crystal; space group; case; method; result
InFe₃O₆; Ia3̄; -; r2SCAN+U; "modulus of rigidity (G) 74 GPa; Young's modulus 198 GPa"
In₃TlS₃; Pnnm; temperature: 300, mass of: Tl, mass: 114.8; Boltzmann equation in r2SCAN+rVV10, with Tl's mass set to 114.8; "relative coherence contribution to the lattice thermal conductivity at 300 K (BTE, r2SCAN, one element's mass changed) 9.75 %; relative weight of four-phonon processes in the scattering of heat-conducting phonons at 300 K after changing the mass of one atomic species (r2SCAN Boltzmann transport) 11.2 %; phonon MFP at 50% κL accumulation at 300 K from the r2SCAN BTE with the atomic mass of one element modified 34.6 nm; r2SCAN phonon thermal conductivity in the a direction at 300 K from Boltzmann transport theory with one element's mass artificially altered 0.79 W/m·K; κL along b at 300 K (r2SCAN, phonon BTE, modified mass for one element) 1.19 W/m·K; κL along c at 300 K (r2SCAN BTE, mass of one atomic species changed) 2.28 W/m·K"